compound; symmetry; case; theory; result
Nb4GaGe; P4/mcc; (101) surface, 4.0 Å film; PBEsol; density of states within about 0.2 eV of the Fermi energy 1.001 states/eV per atom
Ru4RhAl5; -; (110) film, about 9 Å thick ({310} on the underlying cubic axes), with In for the outermost Al; r²SCAN; density of states within about 0.2 eV of the Fermi energy 0.763 states/eV per atom
ZrTi7C4; Pm, no. 6; neutral C vacancy (site 3 of 3), supercell size: 36 atoms; HSE06; density of states within about 0.4 eV of the Fermi energy 0.524 states/eV per atom
W5MoIr5Cu; Pm, no. 6; vanadium at the W position (site 5 of 5), 1 out of 10; HSE06; substitution energy -0.47 eV